orthorhombic Li$_{12}$BiSb$_3$ (Imm2, No. 44) / hybrid DFT (HSE06) (remark: doubtful: it includes the strain energy of another functional's geometry) / energy of mixing from Li3Bi and Li3Sb in the P63/mmc structure: 0.876 meV/atom